First-principles data

Q: What does HISS give for LaIr2Zn2 [I4/mmm, no. 139]?
A: The calculated VBM–CBM gap is 0.00 eV.

Q: What does DFT-HSE06 give for GaAl5As4Sb2 [P3m1]?
A: The calculated VBM–CBM gap is 0.58 eV.

Q: What does DFT-r2SCAN give for Au2InBi2 [P6_3/mmc, no. 194]?
A: The cell volume per atom is 26.3 A^3/atom.

Task: estimate the MACE-MPA-0+D3(BJ) (machine-learned potential) result for CuSiPS [R3m].
Answer: arithmetic mean of the Voigt and Reuss shear moduli 27.08 GPa, VRH Young's modulus 74.20 GPa, C11 127.4 GPa, C12 72.74 GPa, C13 73.72 GPa and C33 167.5 GPa

Q: What does DFT-r2SCAN give for Si2CO6 [C222, no. 21]?
A: The CBM effective mass is 0.54 m₀.

Q: What does DFT-PBEsol give for ZrZnSnAl [Pmmm]?
A: The ρ is 6.862 g cm⁻³, the average nearest-neighbour interatomic distance is 2.893 angstrom, the a is 4.087 angstrom, the length of lattice vector b is 4.096 angstrom, the cell parameter along the c axis is 4.370 angstrom and the average distance from the Sn site to its 12 nearest neighbors is 2.960 angstrom.

Q: What does GAM give for MgPbSn2Te4 [Imma, no. 74] (Imma ordering, 62% unlike pairs)?
A: The cell volume per atom is 35.0 A^3/atom.

Q: What does r2SCAN+D3(BJ) give for face-centered cubic xenon?
A: The a is 6.256 angstrom, the ρ is 3.561 g cm⁻³ and the average nearest-neighbour interatomic distance is 4.424 angstrom.
When it is measured, a = 6.25 Å (fcc) and the density is 3.77 g/cm³ (solid, solidified gas).

Task: estimate the DFT-HSE06 result for SrCaMo2O8 [I-4, no. 82].
Answer: calculated VBM–CBM gap 5.03 eV

Task: estimate the DFT-PBEsol result for CdAc2O4 [I4/mmm, no. 139].
Answer: calculated minimum vertical band gap 2.675 eV

Q: What does DFT-HSE06 give for SrTiV2O8 [P-3m1, no. 164] (P-3m1 before relaxation)?
A: The formation enthalpy is -2.86 eV/atom.

Q: What does DFT-r2SCAN give for Ag2Ga2SSe3 [P1, no. 1] (P1 ordering, 67% unlike pairs)?
A: The a is 6.012 angstrom, the length of lattice vector b is 5.876 angstrom, the cell parameter along the c axis is 6.848 angstrom, the ρ is 5.433 g cm⁻³ and the average nearest-neighbour interatomic distance is 2.399 angstrom.